{"compound": "Ge3 Pt1 Sr1", "space_group": "#107", "method": "SevenNet-0 (machine-learned potential)", "lowest optical phonon at the zone centre (negative if imaginary) [cm⁻¹]": 54.09}
{"compound": "Ta2Nb2CN", "space_group": "P3m1", "method": "GGA-PBEsol", "formation energy [eV/atom]": -0.8}
{"compound": "F1 Ga1 Mo1 O4", "space_group": "#129", "system": "under 4 GPa pressure", "method": "HSE", "calculated smallest direct gap [eV]": 4.789}
{"compound": "Cd3ZnSe2Te2", "space_group": "P3m1", "method": "HSE", "calculated smallest direct gap [eV]": 1.136}